Simulation summary

crystal  space group  case  method  result  experimental value
KHf12B16Bi7  Pm, No. 6  -  r2SCAN+rVV10  density ρ 10.88 g/cm3; formation energy ΔEcp relative to the most competing phases 54 meV atom⁻¹; E_coh 6.32 eV atom⁻¹; total density of states (TDOS) at EF 0.22 per eV per atom  -
Nb3SeS3  P21/m, No. 11  -  r2SCAN+rVV10  density ρ 5.47 g/cm3; formation energy ΔEcp relative to the most competing phases -3 meV atom⁻¹; E_coh 5.86 eV atom⁻¹; total density of states (TDOS) at EF 0.42 per eV per atom  -
γ-MoC  P-6m2  -  DFT-r2SCAN  density ρ 8.67 g/cm3; E_coh 6.78 eV atom⁻¹; total density of states (TDOS) at EF 0.192 per eV per atom  density = 8.7 g/cm³ (γ, hexagonal)
Ga17O21N3  Cm  -  r2SCAN+rVV10  density ρ 6.18 g/cm3; formation energy ΔEcp relative to the most competing phases 42 meV atom⁻¹; E_coh 4.96 eV atom⁻¹  -
alpha-Na2S2  P-62m  -  r2SCAN+rVV10  density ρ 2.10 g/cm3; E_coh 3.12 eV atom⁻¹  density = 2.01 g/cm³ (α, Na2O2 type)
MoTeSe  P21/c, No. 14  -  rev-vdW-DF2  density ρ 7.03 g/cm3; formation energy ΔEcp relative to the most competing phases 30 meV atom⁻¹; total density of states (TDOS) at EF 0.37 per eV per atom  -
GaCrMo2O8  Cm  -  r2SCAN+U  density ρ 4.98 g/cm3; formation energy ΔEcp relative to the most competing phases 52 meV atom⁻¹  -
CH3NH3TlGe2Cl6  P1, No. 1  -  r2SCAN+rVV10  density ρ 3.14 g/cm3; formation energy ΔEcp relative to the most competing phases 31 meV atom⁻¹; E_coh 3.39 eV atom⁻¹  -
KIrGe  P4/nmm  -  r2SCAN+rVV10  density ρ 7.16 g/cm3; E_coh 4.23 eV atom⁻¹; total density of states (TDOS) at EF 0.333 per eV per atom  -
AgScTe2  Fd-3m  -  DFT-r2SCAN  density ρ 6.30 g/cm3; E_coh 3.73 eV atom⁻¹  -
CsPd2AlGe  P4/nmm  -  DFT-PBEsol  density ρ 5.63 g/cm3; formation energy ΔEcp relative to the most competing phases 66 meV atom⁻¹; total density of states (TDOS) at EF 0.65 per eV per atom  -
Li2TeO4  P21/c, No. 14  NM calculation  r2SCAN+rVV10  density ρ 4.73 g/cm3; E_coh 4.16 eV atom⁻¹  Li2TeO4 (tetragonal, distorted inverse spinel, P4122): density = 4.48 g/cm³ (measured density)
Li3Ga3As4O12  I-43d  -  DFT-r2SCAN  density ρ 3.56 g/cm3; formation energy ΔEcp relative to the most competing phases 69 meV atom⁻¹; E_coh 4.42 eV atom⁻¹  -
TiW2Cr2Co5Ge5  Imm2  -  DFT-r2SCAN  density ρ 9.08 g/cm3; formation energy ΔEcp relative to the most competing phases 81 meV atom⁻¹; E_coh 4.85 eV atom⁻¹; total density of states (TDOS) at EF 0.12 per eV per atom  -
TiMoAl2Si2  C2, No. 5  -  DFT-r2SCAN  density ρ 4.83 g/cm3; E_coh 4.89 eV atom⁻¹; total density of states (TDOS) at EF 0.397 per eV per atom  -
ThHfN2  R-3m, No. 166  -  DFT-r2SCAN  density ρ 12.95 g/cm3; formation energy ΔEcp relative to the most competing phases 22 meV atom⁻¹; E_coh 7.27 eV atom⁻¹; total density of states (TDOS) at EF 0.26 per eV per atom  -
Sc2MnB6  Pbam, No. 55  -  DFT-r2SCAN  density ρ 4.24 g/cm3; formation energy ΔEcp relative to the most competing phases -22 meV atom⁻¹; E_coh 6.16 eV atom⁻¹; total density of states (TDOS) at EF 0.14 per eV per atom  -
Hf4Zr9N14  P-3m1, No. 164  -  DFT-r2SCAN  density ρ 8.82 g/cm3; formation energy ΔEcp relative to the most competing phases 61 meV atom⁻¹; E_coh 7.20 eV atom⁻¹; total density of states (TDOS) at EF 0.21 per eV per atom  -
ordered In0.5Ga0.5Te0.5Se0.5  Pnma, No. 62  -  DFT-r2SCAN  density ρ 5.13 g/cm3; formation energy ΔEcp relative to the most competing phases 27 meV atom⁻¹; E_coh 3.07 eV atom⁻¹  -
CuAlP2Se6  R3, No. 146  -  r2SCAN+D4  density ρ 4.49 g/cm3; formation energy ΔEcp relative to the most competing phases -15 meV atom⁻¹  -
TiMoN2  Pnma, No. 62  -  DFT-PBEsol  density ρ 7.54 g/cm3; formation energy ΔEcp relative to the most competing phases 55 meV atom⁻¹; total density of states (TDOS) at EF 0.23 per eV per atom  -
KAg3Au2  P6/mmm, No. 191  -  DFT-r2SCAN  density ρ 9.65 g/cm3; E_coh 2.86 eV atom⁻¹; total density of states (TDOS) at EF 0.229 per eV per atom  -
Cs4ZnSe3  P21/m, No. 11  -  r2SCAN+rVV10  density ρ 4.23 g/cm3; formation energy ΔEcp relative to the most competing phases 20 meV atom⁻¹; E_coh 2.87 eV atom⁻¹  -
CdI2-type SiS2  P-3m1  -  r2SCAN+D4  density ρ 2.78 g/cm3; formation energy ΔEcp relative to the most competing phases 103 meV atom⁻¹  SiS2 (Ibam): density = 2020 kg/m³, or 2.02 g/cm³ (298 K)